Calculated properties

PBEsol+U gives FeSiSm in P4/nmm a net moment of 2.03 μB per atom. When it is measured, the saturation moment per atom is 0.1 μB (PbFCl type). N12 predicts that Ag4CoNi3 in R3m has a density of states within about 0.2 eV of the Fermi level of 1.020 states/eV per atom, a spin polarisation near the Fermi level of -51.12 % and a largest spin moment on one atom of 1.630 μB.